DFT results

Calculations on an O atom (neighbours Ga at 1.93 Å (which has 4 O), Zn at 1.98 Å (4 O), Zn at 1.99 Å (5 O), In at 2.17 Å (6 O); 2.52 Å from the defect) at an O vacancy (charge 0; the missing O was bonded to 1 In, 1 Ga and 2 Zn; nearest metals Zn at 1.5 Å, Ga at 1.7 Å, In at 1.9 Å, Zn at 2.6 Å and Zn at 3.6 Å) in amorphous In-Ga-Zn-O (In:Ga:Zn = 2:1:2) with r²SCAN ΔSCF (remark: not checked against measurements; a learned potential made the glass) yield an EB(O 1s) − ⟨EB(O 1s, defect-free film)⟩ of 0.16 eV. Calculations on CO-covered Si-terminated CoSi2(111) (in-plane cell area 1.12 nm²) with rev-vdW-DF2 (remark: not checked against measurements; at best metastable in rev-vdW-DF2; a forced packing, past saturation) yield an adsorption energy per adsorbate averaged over the adlayer, 13.5 per square nanometre, negative if bound of -0.57 eV. With r²SCAN+rVV10, we obtain for the reaction [C2H2N3]H* + HfCp(NMe2)3 → [C2H2N3]Hf(C5H5)(NMe2)2* + HNMe2 (HfCp(NMe2)3 = (cyclopentadienyl)tris(dimethylamido)hafnium) at a full inhibitor layer of 1,2,4-triazole (bound by triazole → C2H3N3*; 3.8 per nm²), less one molecule per cell, on Ru (0001), bare (A = 1.57 nm² per cell) (remark: not checked against measurements) a reaction energy before product desorption, relative to the separated reactants of -1.78 eV. Calculations on the gas-phase reaction BiH2(NHMe) → BiH + MeNH2 with transition-state theory on PBE0-D3(BJ) (remark: not checked against measurements; the products need a change of spin) yield a base-10 logarithm of the high-pressure limiting rate constant (in s⁻¹) at 200 °C of -2.4, a base-10 logarithm of the high-pressure limiting rate constant (in s⁻¹) at 300 °C of 0.4 and a base-10 logarithm of the high-pressure limiting rate constant (in s⁻¹) at 400 °C of 2.3.